Computed values

Compound, Space group, Case, Theory, Remark, Result
ZrNbSb, "I4/mmm, no. 139", -, DFT (PBEsol), -, density of states within about 0.2 eV of the Fermi level 0.573 states/eV per atom
ordered Hf0.5Ti0.5As0.5P0.5, "P-3m1, no. 164", "(11-20) facet, 7.2 Å film", r2SCAN meta-GGA, -, density of states within about 0.2 eV of the Fermi level 0.666 states/eV per atom
TaNb2WC4, "R3m, no. 160", -, DFT (PBEsol), -, density of states within about 0.2 eV of the Fermi level 0.344 states/eV per atom; shear modulus (Hill average) 217.6 GPa; Young's modulus (Hill average) 538.7 GPa; elastic constant C11 617.1 GPa; elastic constant C12 183.6 GPa; elastic constant C13 227.7 GPa
IrRhCo2, "I-4m2, no. 119", "(100) facet, 7.2 Å film", rev-vdW-DF2, -, density of states within about 0.2 eV of the Fermi level 1.700 states/eV per atom; spin polarisation near the Fermi level -24.43 %; largest spin moment on one atom 1.756 μB
TiCo2NiSi2, "Pmn21, no. 31", "(100) facet, 7.2 Å film", DFT (PBEsol), -, density of states within about 0.2 eV of the Fermi level 0.768 states/eV per atom
MgZrAl, "P-62m, no. 189", "(10-10) facet, 13.6 Å film", DFT (PBEsol), -, density of states within about 0.2 eV of the Fermi level 0.811 states/eV per atom
SrZn2AlSi, "I4mm, no. 107", "(100) facet, 4.2 Å film", DFT-LDA, -, density of states within about 0.2 eV of the Fermi level 0.465 states/eV per atom
Co3Zn, R-3m, "(10-10) surface, 5.1 Å film", HSEsol, -, density of states within about 0.2 eV of the Fermi level 0.249 states/eV per atom; spin polarisation near the Fermi level 16.36 %; largest spin moment on one atom 2.160 μB
InGeTe3, P21/m, "(010) surface, 4.2 Å film", DFT (PBEsol), -, density of states within about 0.2 eV of the Fermi level 0.503 states/eV per atom
ScPdNiGa, "F-43m, no. 216", "(110) facet, 10.9 Å film", HSE06 hybrid DFT, -, density of states within about 0.2 eV of the Fermi level 0.478 states/eV per atom
NiZn2Al6, "P-62m, no. 189", "(10-10) facet, 17.9 Å film", r2SCAN meta-GGA, "doubtful: the k-mesh, or the interpolation on it, may be too coarse", density of states within about 0.2 eV of the Fermi level 0.286 states/eV per atom
VCr7, "I4/mmm, no. 139", "(100) facet, 6.0 Å film", DFT (PBEsol), -, density of states within about 0.2 eV of the Fermi level 1.186 states/eV per atom
ZrNb3C3, R3m, "(11-20) surface, 6.3 Å film", DFT (PBEsol), -, density of states within about 0.2 eV of the Fermi level 0.778 states/eV per atom
Mg5Zn, "P-6m2, no. 187", "(11-20) facet, 7.8 Å film", HSE06 hybrid DFT, -, density of states within about 0.2 eV of the Fermi level 0.411 states/eV per atom
BaY4In5, P4/mmm, "(101) surface, 11.1 Å film", r²SCAN+SOC, doubtful, density of states within about 0.2 eV of the Fermi level 0.761 states/eV per atom
Sc2Fe3Cu, "P63/mmc, no. 194", "(10-10) facet, 4.2 Å film", HSE06 hybrid DFT, -, density of states within about 0.2 eV of the Fermi level 0.320 states/eV per atom; spin polarisation near the Fermi level -1.34 %; largest spin moment on one atom 3.044 μB